formula, symmetry, case, functional, remark, smallest-magnitude principal value of the ⁹¹Zr hyperfine tensor [MHz], A(⁹¹Zr) principal value (middle in magnitude) [MHz], ⁹¹Zr principal hyperfine coupling constant of largest magnitude [MHz]
monoclinic zirconium oxide, P2_1/c, "fluorine–chlorine complex (FO–ClO), charge -1, spin 1/2, on the O site with 3 Zr at a mean 2.09 Å and the O site with 3 Zr at a mean 2.09 Å, about C1 symmetry, nucleus: Zr with 6 O at 2.09 to 2.37 Å and 1 Cl at 2.49 Å, with the most spin", DFT-HSE06, "hardly checked against measurements for such a metal; this charge is never the stable one; much of the isotropic part may be the PAW potential's error; the isotropic part is numerically unsure by about 3 MHz; the orbital term is left out, and may be large; the isotropic part lacks core polarization", 29.8, 56.2, 71.2
hafnium zirconate, Pc, "strontium–silicon complex (SrHf–SiHf), polar orthorhombic phase, Hf and Zr in alternate (001) planes, charge -1, spin 1/2, about C1 symmetry, nucleus: Zr with 7 O at 2.06 to 2.34 Å, 2.15 Å from the atom with the most spin", DFT-HSE06, this charge is never the stable one; the isotropic part is numerically unsure by about 3 MHz; the isotropic part lacks core polarization, 2.61, 3.19, -5.50
zircon (ZrSiO4), -, "yttrium incorporated on the zirconium sublattice (YZr), charge 0, spin 1/2, about C1 symmetry, nucleus: Zr with 8 O at 2.06 to 2.31 Å, 2.13 Å from the atom with the most spin", DFT-HSE06, the defect's images may have set the spin's place; the isotropic part is numerically unsure by about 3 MHz; the isotropic part lacks core polarization, 10.2, 10.6, 12.0